Calculated properties

When Nb substituting for Zr (site 1 of 2) in ordered Hf₀.₅Zr₀.₃₇₅Ti₀.₁₂₅ [Pmn2₁] (1/12 substitution) is calculated with r2SCAN meta-GGA, the a-axis lattice constant is 10.05 Å, the unit cell dimension b is 6.363 Å, the c is 5.506 Å, the average bond length at the dopant site (12 nearest neighbors) is 3.124 Å and the lattice volume change on a per-atom basis is -0.782 %.
We ran r2SCAN meta-GGA on Si substituting for Nb in beta-diniobium carbide [P3̄1m] (1/18 substitution) and found that its a-axis lattice constant is 5.430 Å, its c is 4.934 Å, its average bond length at the dopant site (3 nearest neighbors) is 2.310 Å and its lattice volume change on a per-atom basis is -0.708 %.
We ran r2SCAN meta-GGA on Pd₂PtSc₅ [Fmmm] and found that its a-axis lattice constant is 9.591 Å, its unit cell dimension b is 9.591 Å and its c is 13.91 Å.
We ran r2SCAN meta-GGA on Pb substituting for Ag (site 2 of 4) in AgAl [Fmm2] (1 in 12) and found that its a-axis lattice constant is 5.786 Å, its unit cell dimension b is 5.788 Å, its c is 24.37 Å, its average bond length at the dopant site (12 nearest neighbors) is 2.962 Å and its lattice volume change on a per-atom basis is 3.277 %.
When Ag substituting for Pt in moncheite (platinum ditelluride) (1/9 substitution) is calculated with r2SCAN meta-GGA, the a-axis lattice constant is 4.068 Å, the c is 5.468 Å, the average bond length at the dopant site (6 nearest neighbors) is 2.847 Å and the lattice volume change on a per-atom basis is -0.090 %.
When S substituting for B in tungsten monoboride (WB) [C2/c] (1/14 substitution) is calculated with r2SCAN meta-GGA, the a-axis lattice constant is 3.169 Å, the unit cell dimension b is 8.348 Å, the c is 3.219 Å, the average bond length at the dopant site (2 nearest neighbors) is 2.295 Å and the lattice volume change on a per-atom basis is 2.918 %.
We ran r2SCAN meta-GGA on Zr substituting for Zn in zinc telluride (ZnTe) [P6₄22] (1/12 substitution) and found that its a-axis lattice constant is 4.306 Å, its c is 9.879 Å, its average bond length at the dopant site (4 nearest neighbors) is 2.867 Å and its lattice volume change on a per-atom basis is 2.485 %.
When Ti substituting for Hf (site 1 of 2) in Hf₄CaS₈ [R3̄m] (1/8 substitution) is calculated with r2SCAN meta-GGA, the a-axis lattice constant is 7.195 Å, the c is 19.90 Å, the average bond length at the dopant site (6 nearest neighbors) is 2.500 Å and the lattice volume change on a per-atom basis is -1.138 %.
When Cd substituting for Au (14-fold site) in BiCu₄Au₈ [C2/m] (1/16 substitution) is calculated with r2SCAN meta-GGA, the a-axis lattice constant is 10.57 Å, the unit cell dimension b is 9.131 Å, the c is 5.224 Å, the average bond length at the dopant site (14 nearest neighbors) is 3.015 Å and the lattice volume change on a per-atom basis is 0.608 %.
We ran r²SCAN+D3(BJ) on Sn₃TaSSe₇ [Pm] and found that its a-axis lattice constant is 6.167 Å, its unit cell dimension b is 3.716 Å and its c is 13.38 Å.
We ran r2SCAN meta-GGA on Al₄Fe₅W [P4/mmm] and found that its a-axis lattice constant is 3.049 Å, its c is 13.76 Å, its density ρ is 7.410 g/cm^3, its average distance from each atom to its closest neighbor is 2.547 Å and its minimum atomic pair distance r_min is 2.528 Å.
We ran r²SCAN+D3(BJ) on In substituting for Mo (next to 3 S and 3 Se) in ordered MoVS₂.₅Se₁.₅ [P1] (1/4 substitution) and found that its a-axis lattice constant is 3.255 Å, its unit cell dimension b is 5.706 Å, its c is 12.87 Å, its average bond length at the dopant site (6 nearest neighbors) is 2.622 Å and its lattice volume change on a per-atom basis is 4.461 %.
When Sn substituting for Nb (4-fold site) in Nb₃Si₂ [P4/mbm] (1/18 substitution) is calculated with r2SCAN meta-GGA, the a-axis lattice constant is 6.751 Å, the c is 3.493 Å, the average bond length at the dopant site (4 nearest neighbors) is 2.730 Å and the lattice volume change on a per-atom basis is 0.246 %.
When C substituting for N (site 3 of 4) in ordered Sc₀.₆₂₅Al₀.₃₇₅N [R3̄m] (4.17% C doping) is calculated with r2SCAN meta-GGA, the a-axis lattice constant is 3.077 Å, the c is 60.08 Å, the average bond length at the dopant site (6 nearest neighbors) is 2.242 Å and the lattice volume change on a per-atom basis is 0.548 %.
When Ta substituting for Hf (site 2 of 2) in ZnHf₄GeC₂ [P6̄m2] (1/16 substitution) is calculated with r2SCAN meta-GGA, the a-axis lattice constant is 3.271 Å, the c is 13.75 Å, the average bond length at the dopant site (3 nearest neighbors) is 2.179 Å and the lattice volume change on a per-atom basis is -1.030 %.
When Zn substituting for Ga in GaAuTe₂ [I4̄2d] (1/8 substitution) is calculated with r2SCAN meta-GGA, the a-axis lattice constant is 6.224 Å, the c is 12.36 Å, the average bond length at the dopant site (4 nearest neighbors) is 2.640 Å and the lattice volume change on a per-atom basis is -0.505 %.
We ran DFT (PBEsol) on As substituting for O (next to 4 Cu) in Cu₂Ag₂O₃ [Fddd] (1/12 substitution) and found that its a-axis lattice constant is 8.426 Å, its unit cell dimension b is 8.436 Å, its c is 10.71 Å, its average bond length at the dopant site (4 nearest neighbors) is 2.258 Å and its lattice volume change on a per-atom basis is 4.504 %.
When Sb substituting for Al in AlCoMn₂ [F4̄3m] (6.25% Sb doping) is calculated with r2SCAN meta-GGA, the a-axis lattice constant is 5.929 Å, the average bond length at the dopant site (8 nearest neighbors) is 2.644 Å and the lattice volume change on a per-atom basis is 1.154 %.
We ran r2SCAN meta-GGA on Ti2PdN [R-3m] and found that its a-axis lattice constant is 2.957 Å, its c is 20.11 Å, its density ρ is 7.072 g/cm^3, its average distance from each atom to its closest neighbor is 2.245 Å and its minimum atomic pair distance r_min is 2.070 Å.
When MoTi₂C₂Si [P6̄m2] is calculated with r2SCAN meta-GGA, the a-axis lattice constant is 3.073 Å and the c is 17.44 Å.
We ran HSE06 hybrid DFT on rubidium hexabromotellurate (Rb₂TeBr₆) [I4/m] and found that its a-axis lattice constant is 7.724 Å, its c is 11.19 Å, its density ρ is 3.869 g/cm^3, its average distance from each atom to its closest neighbor is 2.913 Å and its minimum atomic pair distance r_min is 2.700 Å.
When Ga substituting for Sn in Sn₃PtIr₂La₃ [P31m] (1/9 substitution) is calculated with r2SCAN meta-GGA, the a-axis lattice constant is 7.523 Å, the c is 4.231 Å, the average bond length at the dopant site (4 nearest neighbors) is 2.811 Å and the lattice volume change on a per-atom basis is -0.995 %.
When vanadium substituting for Ta (site 2 of 2) in W₃Ta₂S₈Se₂ [P1] (1/4 substitution) is calculated with r²SCAN+D3(BJ), the a-axis lattice constant is 3.242 Å, the unit cell dimension b is 6.478 Å, the c is 14.15 Å, the average bond length at the dopant site (6 nearest neighbors) is 2.377 Å and the lattice volume change on a per-atom basis is -1.178 %.
When O substituting for N in VLaN₂ [P3₁] (1/18 substitution) is calculated with r2SCAN meta-GGA, the a-axis lattice constant is 5.561 Å, the c is 6.656 Å, the average bond length at the dopant site (2 nearest neighbors) is 1.950 Å and the lattice volume change on a per-atom basis is -0.280 %.
We ran r2SCAN meta-GGA on Ge substituting for Ga in Ga₂Zn₄Ba₃ [C2/m] (25% Ge doping) (remark: doubtful: the k-mesh, or the interpolation on it, may be too coarse) and found that its a-axis lattice constant is 12.57 Å, its unit cell dimension b is 4.435 Å, its c is 9.232 Å and its average bond length at the dopant site (3 nearest neighbors) is 2.523 Å.
We ran r2SCAN meta-GGA on Sb substituting for Sn in TlSn2Br5 [Fmmm] (1 in 8) and found that its a-axis lattice constant is 11.98 Å, its unit cell dimension b is 12.06 Å, its c is 14.52 Å, its average bond length at the dopant site (8 nearest neighbors) is 3.236 Å and its lattice volume change on a per-atom basis is 1.214 %.
When a 2D sheet of GaSF is calculated with HSE06 hybrid DFT, the a-axis lattice constant is 3.646 Å and the vertical distance between the top and bottom atoms is 2.692 Å.
We ran r2SCAN meta-GGA on AlYSi [P6̄2m] and found that its a-axis lattice constant is 7.006 Å, its c is 4.126 Å, its density ρ is 4.090 g/cm^3, its average distance from each atom to its closest neighbor is 2.692 Å and its minimum atomic pair distance r_min is 2.660 Å.
We ran r2SCAN meta-GGA on SnInLa₁₄ [P4/mmm] and found that its a-axis lattice constant is 7.230 Å and its c is 10.59 Å.
When Zr₅Mg₄ [I4/mmm] is calculated with r2SCAN meta-GGA, the a-axis lattice constant is 9.505 Å and the c is 4.472 Å.
When Ga₄CuRh₃ [C2/m] is calculated with r2SCAN meta-GGA, the a-axis lattice constant is 5.712 Å, the unit cell dimension b is 5.709 Å and the c is 7.259 Å.
When V₂Ti₃C₅ [C2/m] is calculated with r2SCAN meta-GGA, the a-axis lattice constant is 9.504 Å, the unit cell dimension b is 4.249 Å and the c is 6.717 Å.